Computed values

| Crystal | Symmetry | Theory | Result |
|---|---|---|---|
| BaIn2GaSn | Imm2 | r2SCAN | Ba 5p orbital occupancy per atom 6.0; band center ε_5p − EF of occupied Ba states -14.51 eV; In 5s orbital occupancy per atom 1.1; band center ε_5s − EF of occupied In states -5.97 eV; In 5p orbital occupancy per atom 2.2; band center ε_5p − EF of occupied In states -3.29 eV |
| WMoCr | Amm2 | r2SCAN | W 5d orbital occupancy per atom 4.9; band center ε_5d − EF of occupied W states -3.06 eV; Mo 4d orbital occupancy per atom 5.2; band center ε_4d − EF of occupied Mo states -3.00 eV; Cr 3d orbital occupancy per atom 5.1; band center ε_3d − EF of occupied Cr states -2.28 eV |
| BaSrCdSbP | Cmc21 | r²SCAN+rVV10 | Ba 5p orbital occupancy per atom 6.0; centroid of the occupied Ba 5p PDOS (E_VBM = 0) -13.46 eV; Cd 4d orbital occupancy per atom 10; centroid of the occupied Cd 4d PDOS (E_VBM = 0) -8.90 eV; Sb 5s orbital occupancy per atom 1.8; centroid of the occupied Sb 5s PDOS (E_VBM = 0) -8.57 eV |
| Rb2VO(P2O7) | P212121 | r²SCAN+U | Rb 4p orbital occupancy per atom 6.0; centroid of the occupied Rb 4p PDOS (E_VBM = 0) -9.57 eV; V 3d orbital occupancy per atom 3.0; centroid of the occupied V 3d PDOS (E_VBM = 0) -3.30 eV; P 3p orbital occupancy per atom 1.1; centroid of the occupied P 3p PDOS (E_VBM = 0) -6.31 eV |
| Ba6RhAgAu | P-31c | r2SCAN | Au 5d orbital occupancy per atom 9.8; band center ε_5d − EF of occupied Au states -4.84 eV |
| Na2InVCl6 | P1 | r²SCAN+U+rVV10 | In 5s orbital occupancy per atom 1.9; centroid of the occupied In 5s PDOS (E_VBM = 0) -2.10 eV; In 5p orbital occupancy per atom 0.8; V 3d orbital occupancy per atom 3.4; centroid of the occupied V 3d PDOS (E_VBM = 0) -2.38 eV; Cl 3p orbital occupancy per atom 5.5 |
| La3Zn2Al | P-3m1 | r2SCAN | Al 3p orbital occupancy per atom 2.1; band center ε_3p − EF of occupied Al states -1.30 eV |
| Ni2TiGe | P63/mmc | r2SCAN | Ge 4p orbital occupancy per atom 3.3; band center ε_4p − EF of occupied Ge states -4.23 eV |
| K2CePa2Se6 | C2/m | r²SCAN+rVV10 | Pa 5f orbital occupancy per atom 1.9; band center ε_5f − EF of occupied Pa states -1.16 eV; Se 4p orbital occupancy per atom 4.6; band center ε_4p − EF of occupied Se states -3.68 eV |
| RbBiMnI6 | P312 | r²SCAN+U+rVV10 | Rb 4p orbital occupancy per atom 6.0; centroid of the occupied Rb 4p PDOS (E_VBM = 0) -9.91 eV; Bi 6s orbital occupancy per atom 2.0; centroid of the occupied Bi 6s PDOS (E_VBM = 0) -10.01 eV; Bi 6p orbital occupancy per atom 2.3; Mn 3d orbital occupancy per atom 5.3 |
| Cs2RbHg2Br7 | I4/mmm | r²SCAN+rVV10 | Br 4p orbital occupancy per atom 5.6; centroid of the occupied Br 4p PDOS (E_VBM = 0) -1.68 eV |
| BaSb(PO4)2 | P-3 | r2SCAN | Ba 5p orbital occupancy per atom 6.0; centroid of the occupied Ba 5p PDOS (E_VBM = 0) -12.45 eV; Sb 5s orbital occupancy per atom 1.3; centroid of the occupied Sb 5s PDOS (E_VBM = 0) -7.68 eV; Sb 5p orbital occupancy per atom 1.2; centroid of the occupied Sb 5p PDOS (E_VBM = 0) -7.92 eV |